Within r2SCAN meta-GGA, the Si-terminated fluorite NiSi2(111) / 4 atomic planes of hcp Ru(0001) / Si-terminated fluorite NiSi2(111) junction (bottom-up layer order, 7:13:7 surface meshes in the common cell, largest strain 2.2%, in-plane misorientation of close-packed rows 5° between layers 1 and 2 and 5° between layers 2 and 3, crystal axes of the two leads aligned) (remark: an idealized interface) is found to have a net Bader charge per area of the lower NiSi2 of 2.5 e/nm², a net Bader charge per area of the Ru of -5.1 e/nm² and a net Bader charge per area of the upper NiSi2 of 2.5 e/nm².

the Si-terminated fluorite NiSi2(111) / 7 atomic planes of N-terminated rock-salt TaN(111) / Si-terminated fluorite NiSi2(111) junction (bottom-up layer order, 3:4:3 surface meshes in the common cell, largest strain 3%, in-plane misorientation of close-packed rows 30° between layers 1 and 2 and 30° between layers 2 and 3, crystal axes of the two leads aligned) was studied in r2SCAN meta-GGA (remark: an idealized interface), where its net Bader charge per area of the lower NiSi2 equals 7.6 e/nm², its net Bader charge per area of the TaN equals -15.1 e/nm² and its net Bader charge per area of the upper NiSi2 equals 7.6 e/nm².